Simulation summary

zinc-blende AlP (F-43m), Si on Al's site, charge +1, no free-carrier scattering, 1e20 defects/cm³, 300 K, relaxation-time approximation | r2SCAN + T-matrix and Boltzmann transport (remark: this method missed its lab check on dopants that give free carriers; the defect's scattering is probably a little low) | frequency below which phonons carry 50% of the heat 2.9 THz | phonon mean free path at 50% cumulative thermal conductivity 220 nm
beta-Si3N4 (P63/m), interstitial O, charge -1, spin 1/2, about Cs symmetry, nucleus: N with 3 Si at 1.73 to 1.74 Å, 2.94 Å from the atom with the most spin, mean of 2 alike | hybrid DFT (HSE06) (remark: this charge is never the stable one) | ¹⁴N principal hyperfine coupling constant (smallest in magnitude) -0.71 MHz | intermediate-magnitude principal value of the ¹⁴N hyperfine tensor -1.20 MHz | largest-magnitude principal value of the ¹⁴N hyperfine tensor -1.36 MHz | core contribution to A<sub>iso</sub>(¹⁴N) -0.05 MHz
an O vacancy in amorphous In-Zn oxide (In:Zn = 1:1), mean over sites | DD-PBE0 (remark: a learned potential made the glass; not checked against measurements; only 8 of 28 sites gave a value; in r2SCAN it would probably ionise first at most sites; a larger cell would probably lower r2SCAN's barrier at most sites) | minimum single-hop barrier for vacancy migration, q = 0 1.95 eV
hydrogenated amorphous carbon (a-C:H) with 36% H (modelled as C96H54), one Xe atom, at one cell's bottleneck, in a ring of 15 C atoms, centred 0.39 Å from the nearest atom of the undisturbed glass, closest contact Xe to C 2.04 Å, at the transition state | r2SCAN+rVV10 (remark: the glass is a bond-switching model; the gas is partly an ion, which semilocal DFT favours) | guest harm. vib. freq. (highest, glass fixed) 260 cm⁻¹ | rigid-host harmonic frequency ω of guest mode 2 (in descending order of frequency) 150 cm⁻¹
amorphous In-Zn oxide (In:Zn = 1:5), Zn atom (neighbours O at 1.90 and 1.93 Å; nearest metal Zn at 2.69 Å; 2.02 Å from the defect) at an O vacancy (charge +1; the missing O was bonded to 1 In and 4 Zn; nearest metals Zn at 2.0 Å, Zn at 2.0 Å, Zn at 2.0 Å, In at 2.5 Å and Zn at 2.7 Å) | LAK on r2SCAN geometries (remark: not checked against measurements; a learned potential made the glass; it may ionize in a larger cell; the isotropic part lacks core polarization; this form is never the stable one in HSE06) | contact hyperfine coupling to the Zn-67 nucleus 123 MHz | smallest-magnitude principal value of the ⁶⁷Zn hyperfine tensor 115 MHz | ⁶⁷Zn hyperfine coupling A<sub>yy</sub> (intermediate-magnitude principal value) 120 MHz | largest-magnitude ⁶⁷Zn A-tensor principal component 135 MHz
monoclinic HfO2 (P21/c), C on O's site next to interstitial H, charge 0, spin 1/2, on the O site with 3 Hf at a mean 2.08 Å, about C1 symmetry, nucleus: O with 4 Hf at 2.12 to 2.25 Å, 2.62 Å from the atom with the most spin | hybrid DFT (HSE06) (remark: this charge is never the stable one) | ¹⁷O principal hyperfine coupling constant (smallest in magnitude) -3.68 MHz | intermediate-magnitude principal value of the ¹⁷O hyperfine tensor -3.80 MHz | principal component of A(¹⁷O) with the largest absolute value -15.0 MHz | core-polarization contribution to the ¹⁷O isotropic hyperfine coupling constant 2.76 MHz
low-density a-InGaZnO<sub>4</sub> model with ρ = 5.53 g·cm⁻³, O atom (bonded to 1 In and 3 Zn; 3.95 Å from the defect) at an O vacancy (charge 0; the missing O was bonded to 1 Ga and 2 Zn; nearest metals Zn at 1.7 Å, Ga at 1.9 Å, Zn at 2.5 Å, Zn at 3.3 Å and Ga at 3.8 Å) | HSE06 on r2SCAN geometries (remark: such values missed their lab check; a learned potential made the glass; it may ionize in a larger cell) | nuclear quadrupole coupling constant C_Q of ¹⁷O 1.94 MHz
2H-AlN, pair made of a hydrogen interstitial and aluminum-site zinc (H<sub>i</sub>–Zn<sub>Al</sub>), in its lowest form at each charge | hybrid DFT (HSE06) (remark: the pair may not be bound; not checked against measurements) | lowest principal value of the elastic dipole tensor for q = -2, E<sub>F</sub> = E<sub>VBM</sub> (positive = expansive) 2.3 eV | middle eigenvalue of the elastic dipole tensor, charge state -2, E<sub>F</sub> at the valence band maximum (positive for lattice expansion) 16.8 eV | maximum principal elastic dipole, charge -2, E<sub>F</sub> − E<sub>VBM</sub> = 0 (positive for expansion) 17.0 eV
the gas-phase dissociative ionization e⁻ + SbO(OH) → Sb(OH) + O⁺ + 2 e⁻ | B2GP-PLYP-D3(BJ)//ωB97X-D3(BJ) (remark: not checked against measurements) | thermochemical reaction threshold ΔE(0 K) 18.50 eV
polar orthorhombic (Pca21) ZrO<sub>2</sub> with Mg on 6.25% of the cation sites and compensating vacancies on 3.12% of the O sites, stress-free, one quasi-random Zr30Mg2O62 cell, uniform polarization reversal through the tetragonal structure | r2SCAN+rVV10 | mean anion–cation relative displacement 0.483 angstrom | path-averaged Z* per anion -1.98 e
net ALD reaction NbI<sub>5</sub>(g) + 13/2 SiH<sub>2</sub>I<sub>2</sub>(g) → NbSi<sub>2</sub>(s) + 13/2 H<sub>2</sub>(g) + 9/2 SiI<sub>4</sub>(g) | ωB97M-V with measured sublimation enthalpies and rev-vdW-DF2's formation energy of the solid (remark: this method missed its lab check) | 298 K reaction enthalpy -3.28 eV
Pbcn ZrO<sub>2</sub> (111) slab in vacuum (5 cation layers), indexed on a 5.0 × 5.6 × 5.2 Å cell, with 2 × (O replaced by NH) on each face per 48 Å² cell | LDA on r2SCAN+rVV10 geometries (remark: not checked against measurements; the Pbcn crystal isn't quite a minimum; it may have no barrier to the lower form; only metastable) | γ<sub>surf</sub> (mean of both faces, relative to the crystal and free NH3 and H2O at 0 K) 2.23 J/m² | relative energy ΔE with the bulk m-phase (P21/c) and isolated NH<sub>3</sub> and H<sub>2</sub>O at 0 K as reference states 870.2 meV per cation | reaction energy relative to the bare film per O replaced by NH, with NH<sub>3</sub> consumed and H<sub>2</sub>O released (negative if favorable) 1.173 eV
amorphous SiO<sub>2</sub> dried to 1.4 free OH per nm², with strained Si atoms exposed, reaction GeCl4 → GeCl3* + Cl* (opening one of the surface's Si-O bonds), 1.45 nm² cell, gas at 10 Pa | transition-state theory on r2SCAN+rVV10 (remark: this method missed its lab check on sticking probabilities; one patch of a glass that a learned potential made; the slab has a lower form; with estimated vibrations) | log10 of the prefactor of the reaction from the adsorbed state in s⁻¹ at 250 °C 11.7 | log10 of the surface reaction rate constant relative to the adsorbed state, k in s⁻¹, T = 250 °C 7.3
vacancy-compensated Al-doped ZrO<sub>2</sub> in the antipolar Pbca structure, 12.5% Al on cation sites, 3.12% V_O on O sites, stress-free, one quasi-random Zr28Al4O62 cell | r2SCAN+rVV10 | Bader charge of Al (average) 2.59 e | Bader charge of Zr (average) 2.68 e | Bader charge of O (average) -1.38 e
rutile TiO2 with 1 P for Ti and 1 N for O in 8 formula units, lowest arrangement found, stress-free, space group P1, the ideal rutile cell's axes a ≤ b | DFT (LDA) (remark: the same calculation in PBEsol on the r2SCAN+rVV10 structure missed its lab check) | electronic dielectric constant along a 6.40 | optical dielectric constant along the b axis 6.84 | optical-frequency dielectric constant for E ∥ c 8.05
Si-N bond scission by aqueous HF in Si(NH<sub>2</sub>)<sub>2</sub>F-NHSiH<sub>3</sub> (a model cluster for Si3N4), 3 further explicit waters, etchant at 1 mol/L, associative path | r2SCAN-D4/SMD//B3LYP-D4 (remark: this method missed its lab check) | free energy of the pre-reaction complex with respect to the isolated reactants at 25 °C 11.2 kJ mol⁻¹ | Gibbs free energy change at 25 °C from the separated reactants to transition state 1 (Si-F bond-forming step) 20.7 kJ mol⁻¹ | ΔG of the first intermediate (adduct) vs. separated reactants at 25 °C -52.1 kJ mol⁻¹ | ΔG(separated reactants → transition state 2) for forming the Si–O bond at 25 °C 1.3 kJ mol⁻¹ | ΔG of the second intermediate vs. separated reactants (adduct, 25 °C) -4.0 kJ mol⁻¹ | TS3 Gibbs energy vs. free reactants (3 H transfers, 25 °C) -10.1 kJ mol⁻¹
4H-SiC (P63mc) with Ga on 6.25% of the C sites (3.0×10²¹ cm⁻³), periodic array of neutral dopants, site beside 4 Si (hexagonal), at the undoped r2SCAN lattice, site symmetry 3m, no spin-orbit coupling | DFT (r2SCAN) (remark: not checked against measurements; another form is close in energy, and other methods may prefer it; the conduction band edge is ill-defined) | shift on doping of the fourth-lowest level into which the conduction band edge splits (minority spin) 0.280 eV | spectral weight of the fourth-lowest level into which the conduction band edge splits (minority spin) 53 %
near-interfacial V_O center in the Al<sub>2</sub>O<sub>3</sub> (amorphous)/β-Ga<sub>2</sub>O<sub>3</sub>(-201) stack, 3.3 Å into the β-Ga2O3 from interface 1, total charge 0, reaction: the O vacancy + H2 → 2 H on its cations | HISS (remark: one path at one site in one model; not checked against measurements) | E<sub>FS</sub> − E(site⁰) − E(H<sub>2</sub>, gas) 0.41 eV
surface reaction CH<sub>3</sub>C(O)<sub>2</sub>CHC(CH<sub>3</sub>)O(ads) → acac(ads) + O(ads) on Ru(10-11), acac: acetylacetonate | rev-vdW-DF2 (remark: this method missed its lab check) | activation barrier relative to the adsorbed reactant 0.28 eV
the MnP-type NiSi(010) / about 10 Å of melt-quenched TaN / MnP-type NiSi(010) junction, the lowest in energy of 3 small samples, listed from the bottom up, close-packed rows parallel | DFT (PBEsol) (remark: the same calculation in r2SCAN missed its lab check; a learned potential made the glass) | unrelaxed work of separation at the weakest rigid cut 3.67 J/m² | W<sub>sep</sub> (relaxed) at the weakest rigid cut 2.73 J/m² | rigid work of separation (between the lower NiSi and the TaN) 4.30 J/m² | rigid work of separation (between the TaN and the upper NiSi) 3.67 J/m²
gas-phase dissociative electron attachment e⁻ + GaMe(NH3) → Ga(NH3)⁻ (as loosely held pieces) + CH3 | ωB97M-V//ωB97X-D3(BJ) (remark: not checked against measurements) | thermochemical reaction threshold ΔE(0 K) 2.61 eV
theta-Al<sub>2</sub>O<sub>3</sub>, oxygen–aluminum divacancy (Vac<sub>O</sub>–Vac<sub>Al</sub>), charge -2, spin 1/2, on the Al site with 4 O at a mean 1.77 Å and the O site with 3 Al at a mean 1.83 Å, about Cs symmetry, nucleus: Al with 4 O at 1.75 to 1.81 Å, 3.29 Å from the atom with the most spin | PBEsol on HSE06 geometries (remark: the isotropic part lacks core polarization) | isotropic hyperfine parameter a for ²⁷Al 31.2 MHz | axial hyperfine coupling constant b of ²⁷Al with A∥ = a + 2b 1.41 MHz
initially bare Al(111), after adsorbing 7.3 Br per nm², 0.83 nm² cell | r2SCAN+rVV10 (remark: a rebuilt layer, which a real surface needn't reach) | mean Bader charge of added Br bonded to 2 Al -0.83 e | average Br–Al distance for added Br with 2 bonded Al neighbours 2.518 angstrom
ClF3 adsorbed on bare rutile TiO2(110), coverage 0.87 per nm², intact | RPBE-D3//r2SCAN+rVV10 (remark: not checked against measurements; depends on the slab's thickness; at best metastable, as a reacted form is lower in r2SCAN+rVV10) | adsorption energy E<sub>ads</sub> (negative = exothermic) -0.49 eV